First-principles data

ScTaMo4 in F-43m, Zr atom occupying a Sc lattice site, 1 in every 4 substituted; WC; near-Fermi-level density of states (DOS, window half-width ≈ 0.4 eV): 0.589 states/eV per atom
Hf2Zr2C3N in R3m, neutral C vacancy defect (next to 3 Hf and 3 Zr), 32-atom cell, chemical potentials of the pure elements; PBE; E_form: 1.61 eV
TaNbAs2 (010) surface in Imm2, 5.2-Å-thick slab; PBEsol; E_vac − EF: 4.54 eV
WMoTe4 in Pmn2_1; LDA; near-Fermi-level density of states (DOS, window half-width ≈ 0.4 eV): 0.338 states/eV per atom